DFT results

monoclinic AgAl [P2$_{1}$/m] by HSEsol -> calculated band gap E$_{g}$ 0.00 eV
rhombohedral BeCl$_{6}$GeKNa [R3] by GW (G₀W₀@PBE) -> calculated band gap E$_{g}$ 6.23 eV
orthorhombic ordered Cd$_{0.5}$Zn$_{0.5}$S [Pmc2$_{1}$] by evGW0@PBEsol -> calculated band gap E$_{g}$ 2.66 eV
MgHfNiZn [F-43m] by HISS+SOC -> calculated band gap E$_{g}$ 0.00 eV